DFT results

r2SCAN run on asymmetric 27.8° grain boundary (2 -8 7)/(-10 4 1) (Σ13) in bcc Mo finished: excess volume per area = 0.21 Å, shortest Mo-Mo distance = 2.43 Å
r2SCAN run on the asymmetric 48.2° grain boundary (5 -7 1)/(-1 -1 1) (Σ15) in CsCl-type RuAl finished: excess volume per area = 0.31 Å, shortest Al-Al distance = 2.57 Å, shortest Al-Ru distance = 2.33 Å, shortest Ru-Ru distance = 2.36 Å